PBEsol, for the best-conducting or the mean polarisation run on Ca3LaIr in P4/mmm, wavelength: 633, thickness: 10 (remark: above a zero of ε1 at 3.91 eV that is too damped to count) finished: lowest plasmon energy for the most conductive or the average polarisation = 9.64 eV